Computed values

DFT (PBEsol) run on ZrSiC2 [P63mc] (remark: doubtful) finished: ε(0) = 20.1